{"formula": "Mg2CdTe3", "sg": "Cmc2_1", "case": "temperature: 300", "xc": "HSE06 hybrid DFT", "lattice thermal conductivity along c at 300 K by the Boltzmann equation in HSE06 [W/(m K)]": 5.82}
{"formula": "HfSeS", "sg": "P3m1", "case": "temperature: 300, mass of: Hf, mass: 118.7", "xc": "Boltzmann equation in r2SCAN+rVV10, with Hf's mass set to 118.7", "share of the lattice thermal conductivity that is tunnelling between modes at 300 K by the Boltzmann equation in r2SCAN, with one element's mass changed [%]": 0.54, "share of the heat-carrying phonons' scattering that is by four-phonon collisions at 300 K by the Boltzmann equation in r2SCAN, with one element's mass changed [%]": 6.8, "free path beyond which half of the heat is carried at 300 K by the Boltzmann equation in r2SCAN, with one element's mass changed [nm]": 63.0, "lattice thermal conductivity along a at 300 K by the Boltzmann equation in r2SCAN, with one element's mass changed [W/(m K)]": 14.90, "lattice thermal conductivity along b at 300 K by the Boltzmann equation in r2SCAN, with one element's mass changed [W/(m K)]": 14.90, "lattice thermal conductivity along c at 300 K by the Boltzmann equation in r2SCAN, with one element's mass changed [W/(m K)]": 2.56}
{"formula": "Ca3NbO6", "sg": "Cmc21", "xc": "r2SCAN meta-GGA", "net magnetic moment [μB per atom]": 0.0}
{"formula": "Y4HfN5", "sg": "I4/m", "xc": "r2SCAN meta-GGA", "bulk modulus [GPa]": 188}
{"formula": "MnNi4Zn3", "sg": "R-3m", "xc": "r2SCAN, for the best-conducting or the mean polarisation", "remark": "above a zero of ε1 at 3.53 eV that is too damped to count", "energy of the lowest plasmon for the best-conducting or the mean polarisation [eV]": 14.38}
{"formula": "PrVO4", "sg": "I41/amd", "xc": "r2SCAN meta-GGA", "volume [Å³ per atom]": 15}
{"formula": "GeTeSe", "sg": "P2_1/m", "xc": "HSE06+D3", "remark": "without spin-orbit coupling", "calculated band gap [eV]": 0.0}
{"formula": "Ag2CO3", "sg": "P21/m", "experimental value": "density 6077 kg/m³ (298 K)", "xc": "r2SCAN+rVV10", "density [g/cm³]": 6.32, "energy above competing phases [meV/atom]": -85, "cohesive energy [eV/atom]": 4.64}
{"formula": "Pd7Te", "sg": "Fm-3m", "xc": "DFT (PBEsol)", "density [g/cm³]": 11.85, "energy above competing phases [meV/atom]": 29, "states at Fermi level [per eV per atom]": 1.29}
{"formula": "MgAlCrO4", "sg": "Imma", "case": "(110) surface", "xc": "r2SCAN+U", "remark": "may be polar", "surface energy [J/m²]": 2.0}
{"formula": "MgCu2", "sg": "Cmcm", "case": "start: PBEsol", "xc": "G₀W₀@PBEsol", "lifetime of electrons at 2 eV by G0W0 from PBEsol [fs]": 11.1, "inelastic mean free path of electrons at 2 eV by G0W0 from PBEsol [nm]": 11.5, "lifetime of holes at 2 eV by G0W0 from PBEsol [fs]": 21.7, "inelastic mean free path of holes at 2 eV by G0W0 from PBEsol [nm]": 3.2, "inelastic mean free path of electrons at 5 eV by G0W0 from PBEsol [nm]": 2.5}
{"formula": "Mg2CdZnO4", "sg": "I-42m", "case": "temperature: 300, mass of: O, mass: 92.0", "xc": "Boltzmann equation in the hybrid HSE06, with O's mass set to 92", "mean lattice thermal conductivity at 300 K by the Boltzmann equation in HSE06, with one element's mass changed [W/(m K)]": 17.42, "lattice thermal conductivity in its best direction at 300 K by the Boltzmann equation in HSE06, with one element's mass changed [W/(m K)]": 18.66, "lattice thermal conductivity in its worst direction at 300 K by the Boltzmann equation in HSE06, with one element's mass changed [W/(m K)]": 14.95, "ratio of the best direction's lattice thermal conductivity to the worst's at 300 K by the Boltzmann equation in HSE06, with one element's mass changed": 1.25, "mean lattice thermal conductivity with one isotope of each element at 300 K by the Boltzmann equation in HSE06, with one element's mass changed [W/(m K)]": 17.83, "mean width of the phonons, as a share of their frequency, at 300 K by the Boltzmann equation in HSE06, with one element's mass changed [%]": 0.72}